First-principles data

r²SCAN run on Mg2Ge2As3P (C2, #5) finished: mean polar LO phonon energy = 40 meV
r²SCAN run on BaSrPdF6 (Aea2, #41) finished: mean polar LO phonon energy = 38 meV